1. Zr3Co3Ga [Cmcm]: r2SCAN meta-GGA shear modulus μ 43.8 GPa, E 120 GPa, Poisson coefficient 0.37, mass per unit volume 7.78 g/cc, hydrostatic bulk modulus 158 GPa, universal elastic anisotropy (A_U) 0.30
2. Sc6Ge2Te3S [C2/m]: r2SCAN meta-GGA enthalpy of formation -1.37 eV per atom
3. RbPd2Se3 [R-3m, rhombohedral]: r2SCAN + spin-orbit coupling spin-orbit-induced spin splitting in the valence band 0.00 meV, spin-splitting parameter α of the valence band 0.00 eV Å, spin-splitting energy ΔE (CB) 0.00 meV, k-linear conduction-band spin-splitting coefficient 0.00 eV Å
4. Ag6ThF12 [R-3, rhombohedral]: r2SCAN meta-GGA Ag 4d projected DOS at the Fermi level (states/eV per Ag atom) 1.17, Th 6d projected DOS at the Fermi level (states/eV per Th atom) 0.025, Th 5f projected DOS at the Fermi level (states/eV per Th atom) 0.019, F 2p projected DOS at the Fermi level (states/eV per F atom) 0.24
5. BaMg4Cu [Pmma, orthorhombic]: r2SCAN meta-GGA electric field gradient (EFG) V_zz at barium nuclei -3.67 ×10²¹ V/m², η of the EFG at Ba 0.25, magnitude of the Ba quadrupole coupling constant 21.0 MHz, highest NQR transition frequency for Ba 10.6 MHz, electric field gradient (EFG) V_zz at copper nuclei -1.10 ×10²¹ V/m², η of the EFG at Cu 0.82
6. ZrTi2Pd9 [P4/mmm, tetragonal]: r2SCAN meta-GGA reflectivity at 450 nm 59 %, reflectivity at 550 nm 67 %, reflectivity at 633 nm 65 %, reflectivity at 650 nm 64 %
7. MgHgSn2As4 [I-4]: r2SCAN+rVV10 magnitude of the As quadrupole coupling constant 130 MHz, highest NQR transition frequency for As 68.1 MHz
8. Hf4Pd15Al [P4/mmm]: r2SCAN meta-GGA worst-axis resistivity scaling figure of merit ρ_0 × λ 93.6 ×10⁻¹⁶ Ω m²
9. TiTa2Si2 [P4/mbm, tetragonal]: r2SCAN meta-GGA ε″ (interband, 0.5 eV) 59, ε″ (interband, 0.75 eV) 53, ε″ (interband, 1 eV) 43, ε″ (interband, 1.25 eV) 35, ε″ (interband, 1.5 eV) 31, ε″ (interband, 2 eV) 24
10. Zr5S8 [R-3m, rhombohedral]: r2SCAN meta-GGA C_abs/V of a small sphere in water (400–700 nm) 16 μm²/μm³, C_abs/V of a small sphere in water (700–1350 nm) 17 μm²/μm³
11. CaFe5Si3 [Cmcm, orthorhombic]: r2SCAN meta-GGA density of states at the Fermi level 0.49 per eV per atom
12. Sr2Zn2AsP2 [C2/m, monoclinic]: r2SCAN meta-GGA volume 22.7 Å^3/atom
13. Cu9Au2Ge [P4/mmm]: r2SCAN meta-GGA unscreened intraband plasma energy 7.55 eV, minimum unscreened ħω_p over polarizations 7.40 eV, plasmonic FOM (−Re ε/Im ε) at 633 nm 1.0, solar absorptance of an opaque sample 23 %, fraction of daylight transmitted by a 10-nm-thick film 32 %, spectral width of the indefinite-permittivity range 0.00 eV
14. TlSr2MnO5 [P4/mmm, tetragonal]: r2SCAN+U enthalpy of formation -2.28 eV per atom
15. K2YbI4 [I4/mmm, tetragonal]: r2SCAN+rVV10 enthalpy of formation -1.63 eV per atom
16. Eu2SiS4 [P2_1, monoclinic]: r2SCAN shifted to the HSE06 gap theoretical absorption edge offset above E_g 0.04 eV, photon energy hν at the 10 per micron onset of direct absorption 3.14 eV, optical absorption coefficient for vertical transitions at a wavelength of 589 nm 0.48 per μm, ideal solar cell efficiency η (thickness L = 0.5 μm, direct absorption) 19.8 %
17. Y3NiAlS7 [P6_3, hexagonal]: r2SCAN meta-GGA electron effective mass 6.90 m₀
18. CaFe2Al2B [P4/mmm, tetragonal]: r2SCAN meta-GGA shear modulus μ 73.3 GPa, E 173 GPa, Poisson coefficient 0.18, mass per unit volume 3.97 g/cc, hydrostatic bulk modulus 89.4 GPa, universal elastic anisotropy (A_U) 0.34
19. Ba6IrIn2 [P2_1/c, monoclinic], iridium-193 Mössbauer spectra: r2SCAN meta-GGA Ir isomer shift δ (vs. Ir metal) 3.40 mm/s
20. Tl5BiF8 [R-3m, rhombohedral]: r2SCAN meta-GGA electric field gradient (EFG) V_zz at bismuth nuclei -4.28 ×10²¹ V/m², η of the EFG at Bi 0.00, magnitude of the Bi quadrupole coupling constant 43.6 MHz, highest NQR transition frequency for Bi 7.27 MHz
21. Y3Ir4P4 [Immm, orthorhombic]: r2SCAN meta-GGA C_abs/V of a small sphere in water (400–700 nm) 11 μm²/μm³, C_abs/V of a small sphere in water (700–1350 nm) 5.6 μm²/μm³
22. Rh2PtB2 [Cc]: r2SCAN meta-GGA density of states at the Fermi level 0.30 per eV per atom
23. Ni6CuSn [P-6m2]: r2SCAN meta-GGA C11 279 GPa, C12 156 GPa, C13 120 GPa, C33 333 GPa, C44 61.3 GPa
24. K8P2Po [Immm]: r2SCAN+rVV10 electron effective mass 0.22 m₀
25. MnV3(PO4)6 [P1, triclinic]: r2SCAN+U opposite-spin valence band edge below the VBM 0.97 eV, absolute difference between majority- and minority-spin CBM energies 0.16 eV
26. Tl2Ag2F7 [Cmmm]: r2SCAN meta-GGA ⟨V_Bader⟩(Tl) 16.5 Å3, ⟨V_Bader⟩(Ag) 20.5 Å3, ⟨V_Bader⟩(F) 13.4 Å3
27. ScC [Pnma, orthorhombic]: r2SCAN meta-GGA mean imaginary part of the interband dielectric function from 800 to 2500 nm 13
28. ordered BaAgSb0.5As0.5 [P-6m2, hexagonal]: r2SCAN+rVV10 shear modulus μ 31.3 GPa, E 77.5 GPa, Poisson coefficient 0.24, mass per unit volume 6.50 g/cc, hydrostatic bulk modulus 46.9 GPa, universal elastic anisotropy (A_U) 0.28
29. Cu5Ag3 [P4/mmm, tetragonal]: r2SCAN meta-GGA real permittivity ε′ at 633 nm -13, imaginary part of the dielectric constant at a wavelength of 633 nm 5.8
30. YPSe4 [P21/c]: HSE06 hybrid DFT theoretical energy band gap 2.08 eV
31. Li3Pm2DySe6 [C2/m, monoclinic]: r2SCAN shifted to the HSE06 gap (remark: 4f levels left out) theoretical absorption edge offset above E_g 1.05 eV, photon energy hν at the 10 per micron onset of direct absorption 3.34 eV, optical absorption coefficient for vertical transitions at a wavelength of 589 nm 0.00 per μm, ideal solar cell efficiency η (thickness L = 0.5 μm, direct absorption) 1.7 %
32. Y3RuGa [Fmmm, orthorhombic], ruthenium-99 Mössbauer spectra: r2SCAN meta-GGA Ru isomer shift δ (vs. Ru metal) 0.12 mm/s, signed quadrupole coupling constant (QCC) of Ru -0.88 mm/s, electric field gradient (EFG) V_zz at ruthenium nuclei -11.4 ×10²¹ V/m², η of the EFG at Ru 0.27